Computed values

TiMnGaC(10-10) surface (P6_3mc, #186), 7.7 Å film / PBEsol / work function Φ: 4.1 eV
ScPtAgZn, (110)-oriented slab, about 9 Å thick, with Au for the outermost Ag / BEEF-vdW / work function Φ: 4.4 eV
Y2Pt6P (R-3m), (0001) surface, 22.7 Å film / PBEsol / work function Φ: 4.8 eV
BaPtZn(11-20) surface (P-6m2, #187), 17.5 Å film / MS1 / work function Φ: 2.7 eV
AgCu5(110) surface (P4/mmm, #123), 7.5 Å film / r2SCAN+SOC / work function Φ: 4.5 eV
RhPt5, (100) film, about 10 Å thick / TM / work function Φ: 5.6 eV
Nb2WTiO8 (Cmmm), (010) surface, 6.9 Å film / PBEsol / work function Φ: 4.3 eV
PdNi2Al3 (P4/mmm), (101) surface, 11.1 Å film / r2SCAN-L / work function Φ: 4.4 eV